Simulation summary

When an O atom (neighbours Zn at 1.87 Å (which has 4 O), Zn at 1.91 Å (4 O), In at 2.03 Å (5 O); 3.4 Å from the defect) at an O vacancy holding one H (charge -1; as H on metal; the missing O was bonded to 2 In and 2 Zn; nearest metals Zn at 2.0 Å, In at 2.1 Å, In at 2.3 Å, Zn at 2.4 Å and Ga at 2.7 Å) in amorphous mixed oxide of indium, gallium and zinc in the atomic proportions 2:1:2 is calculated with HSE06 ΔSCF on r²SCAN geometries (remark: not checked against measurements; a learned potential made the glass; it may ionize in a larger cell; metals trap two of the electrons, and in HSE06 such forms are almost never as stable as charge +1; without the cell's charged background, about 0.2 eV higher per unit of positive charge), the core-level O 1s binding-energy shift (relative to its element's mean in the defect-free film) is -0.63 eV.
We ran HSE06-D3(BJ)//r²SCAN+rVV10 with a CCSD(T) cluster correction on the reaction NH3(g) → NH2* + H* (dissociative adsorption) at two bonded surface atoms (bare Si and bare Si) on Si(110) surface with all other surface sites capped by H (surface cell area 1.25 nm²) (remark: not checked against measurements) and found that its adsorption energy before reaction (negative if bound) is -1.52 eV and its reaction energy (from the separated reactants to the product) is -2.47 eV.